compound  case  theory  remark  result
vacant O site in amorphous In–Ga–Zn oxide (In:Ga:Zn = 3:1:1)  168-atom model no. 4  HSE  a learned potential made the glass; not checked against measurements; the highest saddle's energy is only estimated  activation energy for long-range migration out of the deepest trap site, charge +2 1.23 eV
interstitial H in amorphous In-Ga-Zn oxide (In:Ga:Zn = 1:1:2)  162-atom sample no. 3  HSE06 (relaxed in HSE06)  a learned potential made the glass; the activation energy is too high, to judge by measurements  activation energy for long-range migration out of the deepest trap site, charge +1 1.05 eV
interstitial hydrogen in amorphous indium zinc oxide (In:Zn = 1:2)  156-atom model no. 2  HSE  a learned potential made the glass; the activation energy is too high, to judge by measurements; corrected for the glass's own relaxation  activation energy for long-range migration out of the deepest trap site, charge +1 1.50 eV
interstitial hydrogen in amorphous gallium zinc oxide (Ga:Zn = 1:2)  156-atom model no. 4  DD-PBE0  a learned potential made the glass; the activation energy is too high, to judge by measurements  activation energy for long-range migration out of the deepest trap site, charge +1 1.46 eV
interstitial hydrogen in amorphous indium gallium oxide (In:Ga = 3:1)  180-atom model no. 4  r²SCAN  a learned potential made the glass; the activation energy is too high, to judge by measurements  activation energy for long-range migration out of the deepest trap site, charge +1 1.17 eV
H interstitial in amorphous In-Ga-Zn-O (In:Ga:Zn = 2:1:1)  171-atom model no. 8  HISS  a learned potential made the glass; the activation energy is too high, to judge by measurements  activation energy for long-range migration out of the deepest trap site, charge +1 1.67 eV
oxygen vacancy in amorphous In₂O₃  180-atom model no. 3  HSE  a learned potential made the glass; not checked against measurements  activation energy for long-range migration out of the deepest trap site, charge +2 1.15 eV
interstitial hydrogen in amorphous gallium zinc oxide (Ga:Zn = 1:1)  162-atom model no. 7  HISS  a learned potential made the glass; the activation energy is too high, to judge by measurements  activation energy for long-range migration out of the deepest trap site, charge +1 1.43 eV
an O vacancy in amorphous In-Ga-Zn oxide (In:Ga:Zn = 1:3:6)  154-atom sample no. 6  HSE06 (relaxed in HSE06)  a learned potential made the glass; not checked against measurements; corrected for the glass's own relaxation  activation energy for long-range migration out of the deepest trap site, charge +2 1.33 eV
interstitial H in amorphous InGaZnO4 of low density (4.75 g/cm³)  168-atom sample no. 6  HSE  a learned potential made the glass; the activation energy is too high, to judge by measurements  activation energy for long-range migration out of the deepest trap site, charge +1 1.45 eV
interstitial hydrogen in amorphous indium zinc oxide (In:Zn = 1:1)  162-atom model no. 2  HSE06 (relaxed in HSE06)  a learned potential made the glass; the activation energy is too high, to judge by measurements  activation energy for long-range migration out of the deepest trap site, charge +1 1.23 eV
V_O defect in amorphous In-Zn oxide, In/Zn = 5/1  174-atom model no. 4  DD-PBE0  a learned potential made the glass; not checked against measurements; corrected for the glass's own relaxation  activation energy for long-range migration out of the deepest trap site, charge +2 1.30 eV
interstitial hydrogen in amorphous indium gallium oxide (In:Ga = 2:1)  sample average  r²SCAN  a learned potential made the glass; the activation energy is too high, to judge by measurements  activation energy for long-range migration out of the deepest trap site, charge +1 1.38 eV
H interstitial in amorphous In-Ga-Zn-O (In:Ga:Zn = 1:2:1)  171-atom model no. 2  HSE  a learned potential made the glass; the activation energy is too high, to judge by measurements  activation energy for long-range migration out of the deepest trap site, charge +1 1.28 eV
an O vacancy in amorphous In-Ga-Zn oxide (In:Ga:Zn = 10:1:1)  177-atom sample no. 6  HISS  a learned potential made the glass; not checked against measurements; corrected for the glass's own relaxation  activation energy for long-range migration out of the deepest trap site, charge +2 0.96 eV
vacant O site in amorphous In–Ga–Zn oxide (In:Ga:Zn = 1:3:2)  168-atom model no. 6  HISS  a learned potential made the glass; not checked against measurements  activation energy for long-range migration out of the deepest trap site, charge +2 1.86 eV